Calculated properties

Crystal, Symmetry, System, Method, Remark, Result, experiment
ZrHfS4, P2/m, "two-dimensional crystal, thickness of 2 layers", r²SCAN, -, theoretical bandgap 1.4 eV, -
HT-clinoenstatite MgSiO3 (001) surface, -, 9.8 Å slab, PBE+D3, -, theoretical lowest direct band-gap energy E_dir 3.071 eV, "bulk MgSiO3 (enstatite, Pbca): band gap = 8.8 eV (300 K, normal-incidence specular reflectance)"
In2SeS, P63mc, "two-dimensional crystal, 1L", optB88-vdW, doubtful: it includes the strain energy of another functional's geometry, formation energy -0.5 eV per atom, -
LiSbTe2 (11-20) surface, P-3m1, 8.5 Å slab, r2SCAN+rVV10, -, E_vac − E_CBM 4.1 eV, -
In3GaAl2P6, P-4m2, "neutral In-on-Al antisite, 24-atom cell, from the pure elements", MACE-MPA-0 (machine-learned potential), -, E_form 0.8 eV, -
Ga4ScAl3O12, P1, -, MACE-MPA-0 (machine-learned potential), -, modulus of rigidity (Hill average) 77.57 GPa; E_VRH 200.3 GPa; max. Γ phonon freq. (computed cell) 733.6 cm-1; ΔE_mix vs. Cm GaAlO3 and Cm GaScO3 -7.824 meV atom⁻¹; Poisson's ratio (Hill) 0.291; longitudinal wave speed c_L in a polycrystal 7.559 km/s, -
WSSe, P-3m1, "sheet, 2 layers", optB88-vdW, -, ionization potential 4.7 eV, -
AlCo, -, "(110) thin film, ≈10 Å thick, Al → Ti substitution at the outermost Al sites", PBE, -, average nearest-neighbour interatomic distance 2.450 Å; thickness excluding van der Waals radii 8.385 Å; shortest interatomic distance between a substituted site and the remainder of the film 2.479 Å, -